Within r²SCAN, an O atom (bonded to 2 In, 1 Ga and 1 Zn; to 2 In and 2 Ga without the defect; 2.80 Å from the defect) at an O vacancy holding one H (charge -1; as H on metal; the missing O was bonded to 1 In and 2 Ga; nearest metals Ga at 1.5 Å, Zn at 1.6 Å, Zn at 2.3 Å, Ga at 2.5 Å and Ga at 3.0 Å) in amorphous form of InGaZnO4 (remark: not checked against measurements; a learned potential made the glass; metals trap two of the electrons, and in HSE06 such forms are almost never as stable as charge +1; without the cell's charged background, about 0.2 eV higher per unit of positive charge; with the core hole its sign may differ) is found to have an O 1s binding energy shift in the initial-state approximation, relative to the O mean in the pristine film of 0.42 eV and an O 1s binding energy shift without final-state effects, relative to the same atom in the absence of the defect of 0.43 eV.
An O atom (bonded to 1 In and 3 Zn; 3.02 Å from the defect) at interstitial H (charge -1; as H on metal; nearest metals Zn at 1.7 Å, Zn at 1.8 Å, In at 2.2 Å, Zn at 3.3 Å and Zn at 3.3 Å) in amorphous oxide of In and Zn in the atomic ratio 1:1 was studied in r²SCAN (remark: not checked against measurements; a learned potential made the glass; usually not the lowest form at this charge; includes a lasting rearrangement of the glass; without the cell's charged background, about 0.2 eV higher per unit of positive charge; with the core hole its sign may differ), where its O 1s binding energy shift in the initial-state approximation, relative to the O mean in the pristine film equals 0.19 eV and its O 1s binding energy shift without final-state effects, relative to the same atom in the absence of the defect equals 0.18 eV.
An O atom (bonded to 3 In and 1 Ga; to 3 In without the defect; 3.12 Å from the defect) at an O vacancy holding one H (charge -1; as H on metal; the missing O was bonded to 3 In and 1 Ga; nearest metals Ga at 1.6 Å, In at 2.2 Å, In at 2.4 Å, In at 2.5 Å and Ga at 3.4 Å) in amorphous oxide with a metal composition of In:Ga:Zn = 2:1:2 was studied in r²SCAN (remark: not checked against measurements; a learned potential made the glass; it may ionize in a larger cell; metals trap two of the electrons, and in HSE06 such forms are almost never as stable as charge +1; includes a lasting rearrangement of the glass; without the cell's charged background, about 0.2 eV higher per unit of positive charge; with the core hole its sign may differ), where its O 1s binding energy shift in the initial-state approximation, relative to the O mean in the pristine film equals 0.29 eV and its O 1s binding energy shift without final-state effects, relative to the same atom in the absence of the defect equals 0.44 eV.
Within r²SCAN, an O atom (bonded to 1 Ga and 3 Zn; 3.22 Å from the defect) at an O vacancy holding one H (charge +1; as H on metal; the missing O was bonded to 3 In; nearest metals In at 2.0 Å, In at 2.5 Å, Zn at 2.8 Å, In at 2.9 Å and In at 3.3 Å) in amorphous oxide with a metal composition of In:Ga:Zn = 4:2:3 (remark: not checked against measurements; a learned potential made the glass; without the cell's charged background, about 0.2 eV higher per unit of positive charge; with the core hole its sign may differ) is found to have an O 1s binding energy shift in the initial-state approximation, relative to the O mean in the pristine film of 0.16 eV and an O 1s binding energy shift without final-state effects, relative to the same atom in the absence of the defect of 0.16 eV.